First-principles data

RuSbAs (Pmn21), holes | r²SCAN+SOC (remark: The undoped crystal's own electrons and holes change the coefficient by 10 μV/K or more up to 10¹⁹ per cm³ at 600 K and up to 10²⁰ at 900 K, and the second set's often at heavier doping and lower temperature too. Those values hang on the gap, and on giving electrons and holes the same relaxation time. r2SCAN usually makes a gap too narrow. HSE06 gives these bands a gap of 0.72 eV) | thermopower at 900 K for a doping level of 1e+18 cm⁻³ 36 uV/K | thermopower at 900 K for a doping level of 1e+19 cm⁻³ 88 uV/K | thermopower at 900 K for a doping level of 1e+20 cm⁻³ 319 uV/K | thermopower at 900 K for a doping level of 1e+21 cm⁻³ 212 uV/K
trigonal PbB2O3F2 (P31m), p-type transport | HSE06+SOC | thermopower at 900 K for a doping level of 1e+18 cm⁻³ 840 uV/K | thermopower at 900 K for a doping level of 1e+19 cm⁻³ 642 uV/K | thermopower at 900 K for a doping level of 1e+20 cm⁻³ 444 uV/K | thermopower at 900 K for a doping level of 1e+21 cm⁻³ 249 uV/K
Li2CdGeO4 (Pmn21), holes | HSE06+SOC | thermopower at 900 K for a doping level of 1e+18 cm⁻³ 857 uV/K | thermopower at 900 K for a doping level of 1e+19 cm⁻³ 659 uV/K | thermopower at 900 K for a doping level of 1e+20 cm⁻³ 461 uV/K | thermopower at 900 K for a doping level of 1e+21 cm⁻³ 263 uV/K
hexagonal CsSmO2 (P6_3/mmc), electrons as charge carriers | hybrid DFT (HSE06) | thermopower at 900 K for a doping level of 1e+18 cm⁻³ -658 uV/K | thermopower at 900 K for a doping level of 1e+19 cm⁻³ -460 uV/K | thermopower at 900 K for a doping level of 1e+20 cm⁻³ -266 uV/K | thermopower at 900 K for a doping level of 1e+21 cm⁻³ -99 uV/K